HSE06 on r2SCAN geometries gives a Ga atom (bonded to 4 O; 3.41 Å from the defect) at an O vacancy holding one H (charge -1; as H on metal; the missing O was bonded to 2 In, 1 Ga and 1 Zn; nearest metals Zn at 1.9 Å, Ga at 2.0 Å, In at 2.6 Å, In at 2.8 Å and Ga at 3.2 Å) in low-density a-InGaZnO₄ (ρ = 5.53 g/cm³) (remark: such values missed their lab check; a learned potential made the glass; metals trap two of the electrons, and in HSE06 such forms are almost never as stable as charge +1) a quadrupole coupling C_Q of ⁷¹Ga of -7.7 MHz.